ScCr6Ge6 (P6/mmm): theory against experiment

Lattice constant a. Calculations give 5.018 Å with r²SCAN and 5.056 Å with GGA-PBE. Experiment gives 5.102 Å (HfFe6Ge6 type).

Lattice constant c. Calculations give 8.276 Å with GGA-PBE and 8.215 Å with r²SCAN. Measurements give 8.229 Å (HfFe6Ge6 type).